Simulation summary

Calculations on HF attack on the Hf-O bond of the cluster Hf(OH)3-OY(OH)2(H2O) representing doped or mixed HfO2, aqueous phase (3 additional explicit water molecules, 1 M etchant, pathway in which the metal first binds the incoming group) with ωB97M-V/SMD//B3LYP-D4 (remark: this method missed its lab check; a structure keeps a stray imaginary mode; includes the metal's uptake of water; the metal may hold too few waters; forms with a further bridge, which can be much lower, were left out) yield an electronic energy, with respect to the isolated reactants, of the intermediate with the bond unbroken and a new group other than H2O bound to the metal centre of -233.1 kJ mol⁻¹.